Simulation summary

Calculations on H_i in a-InGaZnO4 (168-atom supercell, sample 7, EF at the CBM, referenced to ½H2) with HISS (remark: a learned potential made the glass; the activation energy is too high, to judge by measurements) yield a formation plus migration energy for long-range diffusion, from the lowest-energy site, charge state +1 of 0.45 eV.

Calculations on the gas-phase reaction CH3CHCHCCH → CH2CHCHCCH + H with r2SCAN-D4//PBE0-D3(BJ) yield a heat of reaction, ΔH, at 298 K of 319.7 kJ mol⁻¹.

Calculations on the cleavage of the Si–Si bond in the Si cluster model SiH2(OH)-Si(SiH3)3 by aqueous F⁻ (microsolvated by 3 extra waters, 1 mol/L etchant, associative route) with r2SCAN-D4/SMD//B3LYP-D4 (remark: this method missed its lab check) yield a ΔGRC relative to isolated reactants (T = 25 °C) of 12.3 kJ mol⁻¹, a Gibbs free energy change at 25 °C from the separated reactants to transition state 1 (Si-F bond-forming step) of 31.9 kJ mol⁻¹, a free energy of intermediate 1 (adduct) at 25 °C with respect to the separated reactants of 28.9 kJ mol⁻¹, a relative Gibbs energy of TS2 (Si-Si cleavage, 25 °C, separated reactants = 0) of 46.6 kJ mol⁻¹, a ΔG(separated reactants → Int2) at 25 °C, with the bond cleaved and a new substituent on the central atom of 6.5 kJ mol⁻¹ and a Gibbs free energy of TS3 (H transfer) relative to the separated reactants at 25 °C of 5.6 kJ mol⁻¹.

Calculations on the gas-phase ligand exchange Ru(EtCp)2 + AlH3 → RuH(EtCp) + AlH2(EtCp) with ωB97M-V//ωB97X-D3(BJ) yield a κ_Eckart (highest TS, 100 °C) of 1, a κ_Eckart (highest TS, 200 °C) of 1, a κ_Eckart (highest TS, 300 °C) of 1 and a κ_Eckart (highest TS, 400 °C) of 1.

Calculations on lutetium-doped GaN, rocksalt phase, doping level 50% of cation sites (zero stress, one Ga24Lu24N48 special quasirandom structure (SQS)) with DFT-PBEsol (remark: not checked against measurements) yield an a lattice parameter of 4.543 angstrom.

Calculations on the reaction Si (adatom) + Ga (top layer) → Si (top layer) + Ga (adatom) (an adatom's exchange into the top layer) on clean (110) surface of GaP (cell cross-section 1.25 nm² parallel to the surface) with transition-state theory on r2SCAN+rVV10 (remark: not checked against measurements) yield a lg(k/s⁻¹) at 400 °C of 6.8, a lg(k/s⁻¹) at 550 °C of 7.9 and a lg(k/s⁻¹) at 700 °C of 8.7.

Calculations on one H2 molecule on free-standing monolayer 1H-WSe2 with one Se vacancy in the upper face with HSE06-D3(BJ) on r2SCAN+rVV10 geometries (remark: r2SCAN+rVV10 missed its lab check on the few such cases measured; the molecule can also react with the sheet) yield an adsorption energy (in its physisorption well on the upper side, negative if bound) of -0.116 eV.

Calculations on a Ga atom (bonded to 5 O; 3.18 Å from the defect) at interstitial H (charge -1; as H on metal; nearest metals Ga at 1.5 Å, Ga at 1.9 Å, Ga at 2.9 Å, Ga at 3.2 Å and Ga at 3.3 Å) in non-crystalline Ga2O3 with DFT-r2SCAN (remark: not checked against measurements; a learned potential made the glass; usually not the lowest form at this charge; without the cell's charged background, about 0.2 eV higher per unit of positive charge; with the core hole its sign may differ) yield a Ga 1s XPS binding energy shift (initial-state approximation) referenced to the mean of all Ga sites in the defect-free film of 0.15 eV and an initial-state chemical shift of the Ga 1s XPS binding energy from the same atom's defect-free value of -0.11 eV.

With r2SCAN+rVV10, we obtain for the reaction [C3H8Si]H* + RuO4 → [C3H8Si]ORuO2(OH)* at a full inhibitor layer of (dimethylamino)trimethylsilane (bound by SiMe3(NMe2) + H* → SiC3H9* + C2H7N; 2.8 per nm²) on a-SiO2 slab with 4.1 surface OH per nm² (cell footprint 1.45 nm²) (remark: an unconfirmed saddle; one patch of a glass that a learned potential made; the slab has a lower form) a reacting H–O bond distance at the saddle point of 1.15 angstrom, a reacting C–O bond distance at the saddle point of 2.15 angstrom and a reacting C–H bond distance at the saddle point of 1.44 angstrom.

With PBEsol on r2SCAN geometries, we obtain for Al_Ni in a-Ni50Zr50 (averaged over sites) (remark: not checked against measurements; a learned potential made the glass; some hops differ from the host atom's; only 2 sites gave a value; sites were chosen for an easy hop of the host's atom) a binding energy with an adjacent nickel vacancy, positive when binding is favorable of 0.22 eV.

With DFT-HSE06, we obtain for O on N's site in β-Si3N4 [P63/m] (on the N site with 3 Si neighbours at a mean 1.73 Å, net spin 0 μB at charge +1 and 1 μB at charge 0) (remark: one charge is never the lowest (negative U); one vibration describes it poorly; such values missed their lab check) a Huang-Rhys parameter for charge state +1, from the relaxed geometry of charge state 0 of 44, an effective phonon energy ħΩ in charge state +1, along the +1/0 configuration coordinate of 59 meV, an effective phonon energy ħΩ in charge state 0, along the +1/0 configuration coordinate of 40 meV and an emission FWHM at 0 K for hole capture in charge state 0 of 0.55 eV.

With HSE06 (relaxed in HSE06), we obtain for interstitial O in amorphous In-Zn oxide (In:Zn = 1:2) (at a site where it rests at charge 0 as a peroxide ion, with O bonded to Zn at 2.05 Å, Zn at 2.05 Å, Zn at 2.09 Å, and O bonded to Zn at 2.04 Å, In at 2.19 Å, Fermi level at the conduction band minimum, against ½O2) (remark: a learned potential made the glass; not checked against measurements, and a related check on crystals missed; one site in one model) an E_form, charge state 0 of 0.78 eV and an E_form, charge state -2 of -0.53 eV.

Calculations on GaMe2(OiPr) adsorbed on hydroxylated α-Al2O3(0001), with 15.3 bridging OH per nm² (molecular adsorption, coverage 0.73 nm⁻²) with r2SCAN+rVV10 yield a net Bader charge of the adsorbate of -0.03 e and an adsorbate-induced shift of the vacuum level of 0.58 eV.

Calculations on an extra In atom in hydrogenated amorphous silicon carbide (SiC:H) with 42% H (Fermi level at mid-gap) with r2SCAN+rVV10 on r2SCAN geometries (remark: not checked against measurements; the glass is a bond-switching model; no lower charge was tried) yield a most stable charge state of 0.00 e.

Calculations on gaseous CoHF2⁺ (quartet, rearranged, cation of: difluorohydridocobalt) with ωB97X-D3(BJ) yield a least positive Hirshfeld spin population of any fluorine atom of 0.02 and a maximum Hirshfeld spin population on a single F atom of 0.21.

With DFT-PBEsol, we obtain for polar orthorhombic (Pca21) HfO2 with Sr on 3.12% of the cation sites and compensating vacancies on 1.56% of the O sites (clamped to the polar phase's (111) plane at +3% biaxial strain, in its own lowest orientation, one quasi-random Hf31SrO63 cell) (remark: not checked against measurements) a shortest cell edge in the pseudocubic setting of 5.087 angstrom, an intermediate axis length of the pseudocubic unit cell of 5.112 angstrom and a longest pseudocubic axis of 5.309 angstrom.

Calculations on Si–O bond scission by HF in water for the SiH(OH)2–OSiH3 cluster model of hydrogen silsesquioxane (HSQ) (microsolvated by 3 extra waters, 1 mol/L etchant, associative route) with r2SCAN-D4/SMD//B3LYP-D4 (remark: this method missed its lab check; in ωB97M-V/SMD it lies below a neighboring minimum, so is no barrier from that side) yield a Gibbs free energy of the second transition state (H transfer) relative to the separated reactants at 25 °C of 30.6 kJ mol⁻¹ and a Gibbs free energy change from the isolated reactants to transition state 3 (silicon–oxygen bond scission) at 25 °C of 34.2 kJ mol⁻¹.

Calculations on an ordered monolayer of the sulfonic acid C4H10O3S (R-SO3H → RSO3* + ½ H2, R = butyl) on clean Cu(111) (3.64 × 10¹⁴ molecules/cm², 1 per cell) with BEEF-vdW on rev-vdW-DF2 geometries (remark: not checked against measurements) yield a reaction energy per molecule relative to the uncoated surface and gas-phase molecules (negative = favorable) of -0.82 eV and a surface work function prior to functionalisation of 4.99 eV.

Calculations on iodine on a lattice site (IGe) in germanium-I with DFT-HSE06 (remark: a charge may not be stable; this method missed its lab check) yield a most positive stable charge state of 2 e.

Calculations on tetrakis(dimethylamido)hafnium adsorbed on a full inhibitor layer of butanethiol (bound by BuSH + OH* → C4H9S* + H2O; 3.1 per nm²) on a-Ta2O5 slab with 4.7 surface OH per nm² (cell footprint 1.27 nm²) with transition-state theory on rev-vdW-DF2//r2SCAN+rVV10 (remark: not checked against measurements; one patch of a glass that a learned potential made; the slab has a lower form; with estimated vibrations) yield a log10[k_des,mol (s⁻¹)] at 150 °C of 12.9.

With r2SCAN + a Boltzmann size-effect model, we obtain for β-PdZn [P4/mmm, tetragonal] (single-crystalline, (110) top surface, I ∥ [001], specularity parameter p = 0 at all surfaces) (remark: not checked against measurements; its bulk resistivity comes from a calculation that missed its lab check) a resistivity at 295 K for a film thickness of 5 nm of 6.72 μΩ·cm, a resistivity at 295 K for a film thickness of 10 nm of 5.12 μΩ·cm and a resistivity at 295 K for a film thickness of 20 nm of 4.09 μΩ·cm.

With RPBE//rev-vdW-DF2, we obtain for HCOOH* + Br* -> HCOO* + HBr* on Mo (110) (remark: not checked against measurements) a reaction energy relative to isolated adsorbed species, without coadsorbate interactions of 1.42 eV.

Calculations on a Si atom (in Cl3Si; bonded to 3 Cl, and to F of the surface) of reacted SiCl4 (split into Cl3Si (on F) and Cl (on Al)) on AlN(0001), with three F for every four top Al atoms (coverage 1.00 per nm²) with PBEsol ΔSCF on r2SCAN+rVV10 geometries (remark: its lab check passed, but had no case like this; the slab has an unscreened polarization field; the slab's own field lowers the top's lines by roughly 0.55 eV against the substrate's; other products may be lower) yield a binding energy Eb of the silicon 2p3/2 level with respect to the vacuum level of the surface without adsorbates (calibrated to one measured line) of 110.67 eV.

With PBE0-D3(BJ), we obtain for the gas-phase reaction MoBr4 + SiH4 → MoHBr3 + SiH3Br (remark: not checked against measurements; oxidative addition wasn't searched) an enthalpy of activation at 298 K (one step, relative to separated reactants) of 82.7 kJ mol⁻¹ and an activation entropy ΔS‡ at 298 K and 1 bar, elementary step, referenced to the isolated reactants of -131 J/(mol K).